Calculated properties

Task: estimate the ωB97M-V//ωB97X-D3(BJ) result for the Fe⁺ + O₂CH dissociation channel of gaseous Fe(O₂CH)⁺ (remark: not checked against measurements; a ground state's spin is unsure).
Answer: 0 K dissociation energy 4.39 eV

Q: What does ωB97M-V//ωB97X-D3(BJ) give for the gas-phase dissociation WF6(NHMe2)⁻ (in loosely held pieces) → WF6⁻ + HNMe2 (remark: not checked against measurements)?
A: The 0 K dissociation energy is 0.27 eV.

Task: estimate the ωB97M-V//ωB97X-D3(BJ) result for the dissociation of gaseous RhI(CO)₃⁻ into RhI(CO)₂⁻ and CO (remark: not checked against measurements).
Answer: 0 K dissociation energy 0.67 eV

Task: estimate the ωB97M-V//ωB97X-D3(BJ) result for the gas-phase dissociation TiCpBr3⁻ → TiBr3 + Cp⁻ (remark: not checked against measurements).
Answer: 0 K dissociation energy 3.85 eV

Task: estimate the ωB97M-V//ωB97X-D3(BJ) result for the gas-phase dissociation BH3(NMe3)⁺ → BH2(NMe3) + H⁺ (remark: not checked against measurements).
Answer: 0 K dissociation energy 9.09 eV

Task: estimate the ωB97M-V//ωB97X-D3(BJ) result for the gas-phase dissociation SF4Cl⁻ → SF4⁻ + Cl (remark: not checked against measurements).
Answer: 0 K dissociation energy 3.05 eV

Q: What does ωB97M-V//ωB97X-D3(BJ) give for the gas-phase dissociation AlMe2(NEt2)⁻ → AlMe(NEt2) + CH3⁻ (remark: not checked against measurements; the ion is at best metastable)?
A: The 0 K dissociation energy is 3.32 eV.

Q: What does ωB97M-V//ωB97X-D3(BJ) give for the gas-phase dissociation SbMe2(iPr)⁺ → SbMe2 + iPr⁺ (remark: not checked against measurements)?
A: The 0 K dissociation energy is 1.81 eV.

Task: estimate the ωB97M-V//ωB97X-D3(BJ) result for the gas-phase dissociation GaCl2(NEtMe)⁻ → GaCl(NEtMe) + Cl⁻ (remark: not checked against measurements).
Answer: 0 K dissociation energy 1.95 eV

Q: What does ωB97M-V//ωB97X-D3(BJ) give for the gas-phase dissociation In(NCO)3⁺ → In(NCO)2 + NCO⁺ (remark: not checked against measurements)?
A: The 0 K dissociation energy is 4.76 eV.

Q: What does ωB97M-V//ωB97X-D3(BJ) give for the gas-phase dissociation RhF2Cl⁻ → RhF2 + Cl⁻ (remark: not checked against measurements; a ground state's spin is unsure)?
A: The 0 K dissociation energy is 2.12 eV.

Q: What does ωB97M-V//ωB97X-D3(BJ) give for the dissociation of RuOCl₄⁻ into RuOCl₃⁻ and Cl in the gas phase (remark: not checked against measurements; unsure, as CCSD(T) disagrees)?
A: The 0 K dissociation energy is 2.02 eV.